Ba₂ScFeO₆ (P4/mmm), P4/mmm chemical order, 67% hetero-pairs by r²SCAN => magnetic moment 0.3 μB/atom
La3NdTe4Cl4 (Fmm2) by GGA-PBEsol => magnetic moment 0.3 μB/atom
Ce2CuO4 (I4/mmm) by LDA => magnetic moment 0.2 μB/atom
U₄ReOsAl₆ (P3̄m1) by LDA => magnetic moment 0.6 μB/atom
Fe2NiPd (P4/nmm) by GGA-PBEsol => magnetic moment 1.6 μB/atom
V₂Al₅Fe (P4̄m2) by PBEsol+SOC (remark: not the ground state) => magnetic moment 0.3 μB/atom
hedenbergite (CaFeSi₂O₆), in the ferromagnetic phase by LAK => magnetic moment 0.4 μB/atom
Fe₃Co₃Ni (I4mm), biaxially strained by -1.2% in the (110) plane by r²SCAN => magnetic moment 2.1 μB/atom
MgMoF₆ (R3̄) by GGA-PBEsol => magnetic moment 0.2 μB/atom
VTiMoS₆ (P3m1) by rVV10 => magnetic moment 0.1 μB/atom
RuCo₈ (I4/mmm), in the RuIr₈ lattice by r²SCAN => magnetic moment 1.9 μB/atom
CrGaF₆ (P3) by r²SCAN => magnetic moment 0.4 μB/atom
Fe2Ir5Si (Pbam) by r²SCAN (remark: not the ground state) => magnetic moment 1.1 μB/atom
MnGeS₃ (Cmcm) by HSE => magnetic moment 0.8 μB/atom
FePtPd₂ (P3m1), moments at tetrahedral angles by optB86b-vdW => magnetic moment 0.0 μB/atom
NbCu₂CoAl₂ (Pmma), in the NbRu₂CoAl₂ lattice by r²SCAN => magnetic moment 0.1 μB/atom
NpOs₂Si₂ (I4/mmm) by rMS-RPBEl => magnetic moment 0.6 μB/atom
BaFeIrO₆ (P312), at 1.5 gigapascals by vdW-DF-cx (remark: doubtful) => magnetic moment 0.1 μB/atom
CsK₂RhO₂ (I4/mmm), biaxially strained by +1% in the (001) plane by vdW-DF-cx => magnetic moment 0.3 μB/atom
Hf₄Mn₂Fe₃Co₃ (P1̄) by GGA-PBEsol (remark: doubtful) => magnetic moment 0.6 μB/atom
ScAgCu2F8 (I-4), +3.6% biaxial strain in the (001) plane by PBE0 => magnetic moment 0.2 μB/atom
A15 Fe (Pm3̄n) by r2SCAN-L => magnetic moment 2.5 μB/atom; vs experimental value: Fe (bcc, Im-3m): saturation moment per atom 2.2 μB (0 K)
NpSi3 (P4/mmm), +1.6% biaxial strain in the (001) plane by PBEsol+D3(BJ) => magnetic moment 0.0 μB/atom
Sr₂Co₄CuSb₃ (P4̄m2), in the Sr₂Rh₄CuSb₃ lattice by r²SCAN => magnetic moment 0.7 μB/atom